Computed values

[r²SCAN+D3(BJ)+SOC] WRu8 (I4/mmm), +1.5% shear strain between [001] and [110]: DOS near EF (about ±0.2 eV) = 1.040 states/eV per atom
[PET-OMat-S (machine-learned potential)] orthorhombic Al5 Ir6 Li1 (Cmmm), +1% [001] uniaxial strain: volume = 13.5 Å^3/atom
[r²SCAN-L] cubic In1 Mg1 Ni1 Pt1 (F-43m): formation energy per atom = -0.44 eV per atom
[PBEsol] trigonal Al3 As2 In3 Sb4 (P3m1): volume = 29.8 Å^3/atom
[PBEsol] CrCd3Te4 (P-43m): formation energy per atom = -0.11 eV per atom
[TM] tetragonal Cr5 Sn2 V1 (P-4m2): DOS near EF (about ±0.2 eV) = 0.883 states/eV per atom
[LMBJ] orthorhombic octasulfur monoxide (S8O) (Pca21), under 8 GPa: calculated Eg (direct) = 2.446 eV
[PET-MAD-S 1.6 (machine-learned potential)] rhombohedral B2 Ga2 N5 Y1 (R3m): volume = 10.3 Å^3/atom
[r2SCAN] orthorhombic O4 Pt1 Sr2 (Cmmm): bulk modulus B = 98 GPa
[r2SCAN] monoclinic Ba2 Ca1 O6 Ta1 (C2/m): formation energy per atom = -3.09 eV per atom
[WC] monoclinic As1 Bi1 Ga2 Ge2 Sr4 (Pm) (remark: doubtful: it includes the strain energy of another functional's geometry): formation energy per atom = -0.66 eV per atom
[r²SCAN+D3(BJ)] TaWS2Se2 (P-3m1): c33 = 59.61 GPa, c44 = 12.82 GPa, Poisson's ratio (Voigt–Reuss–Hill average) = 0.242
[r²SCAN+rVV10] tetragonal Cr2 N4 Nb1 W4 Zr1 (I4mm), +2.4% [001] uniaxial strain: DOS near EF (about ±0.4 eV) = 0.363 states/eV per atom
[HSE06] monoclinic Mo1 Se2 Te2 Zr1 (P2/m) (remark: doubtful: it includes the strain energy of another functional's geometry): formation energy per atom = -0.75 eV per atom
[r²SCAN+D3(BJ)] trigonal Bi1 F1 S1 (P3m1): volume = 20.1 Å^3/atom
[r2SCAN] cubic Ba2 Co1 O6 P1 (Fm-3m), spin polarisation off: volume = 11.3 Å^3/atom
[HSE06] orthorhombic Au1 La1 O2 (Pnnm): calculated electronic band gap = 3.38 eV
[PET-OMat-S (machine-learned potential)] rhombohedral Mg2 Mn2 S3 Te1 (R3m): bulk modulus B = 50 GPa
[r²SCAN+rVV10] Al4As3Sb (I-42m): CBM effective mass = 0.23 m₀
[rev-vdW-DF2] monoclinic Ag1 Br6 Ni1 (C2/m), lattice fixed to that of PdAgBr6: DOS near EF (about ±0.2 eV) = 0.580 states/eV per atom
[BEEF-vdW] hexagonal Se1 Te1 Tl1 Y1 (P-6m2) (remark: without LO-TO splitting): top zone-centre optical mode = 200 cm^-1
[HSE06] Sn3SeTe2 (I4/mmm), at 3 GPa: calculated electronic band gap = 0.00 eV
[HSE06] tetragonal Al4 Cu1 Ir5 (P4/mmm), ε_biax = -1.5% in the (001) plane, all other strains zero: calculated electronic band gap = 0.00 eV
[PET-OMAD-S (machine-learned potential)] TiRuAl5 (P4/mmm), -2% biaxial strain in the (001) plane: volume = 15.5 Å^3/atom
[PET-OMat-S (machine-learned potential)] tetragonal Rh1 Ru1 Zr4 (P4/mmm): lowest zone-centre optic mode frequency (negative when imaginary) = 65.39 cm^-1
[DSH] rhombohedral potassium niobate (R3m), strained +2.25% in shear between [11-20] and [1-100]: calculated Eg (direct) = 5.880 eV
[PBEsol+DMFT] MoW2Al6 (C222): maximum dynamically screened moment of a d shell in the paramagnetic state = 0.208 μB, max. d-shell μ_inst = 1.778 μB, mass enhancement m*/m = 1.047
[TM] orthorhombic Co2 Ni1 Zr2 (Immm), biaxially strained by -1.6% in the (001) plane: DOS near EF (about ±0.2 eV) = 1.124 states/eV per atom
[PET-MAD-S 1.6 (machine-learned potential)] cubic Ba1 Bi1 Hg1 K1 (F-43m): longitudinal sound speed in the polycrystalline material = 2.524 km s⁻¹, vt (polycrystal) = 1.475 km s⁻¹, Debye temperature from elastic wave velocities = 145.2 K
[HSE06+D3(BJ)] triclinic C3H6N8O6 (P-1), under 1 GPa (remark: doubtful): hole effective mass mh* harmonically averaged over directions = 4.635 m₀
[PET-OMat-S (machine-learned potential)] monoclinic Al3 Co1 Cu2 Li1 Sc1 Ti1 (Pm): modulus of rigidity (Hill average) = 48.12 GPa, VRH-averaged elastic modulus E = 123.7 GPa, Poisson's ratio (Voigt–Reuss–Hill average) = 0.285, longitudinal sound speed in the polycrystalline material = 5.924 km s⁻¹, vt (polycrystal) = 3.247 km s⁻¹, Debye temperature from elastic wave velocities = 438.7 K
[optB88-vdW] beta-tin monosulfide (Cmcm): CBM effective mass = 0.22 m₀; vs measured: SnS (Pnma): electron mass = 0.45 m_e (density-of-states, approximate)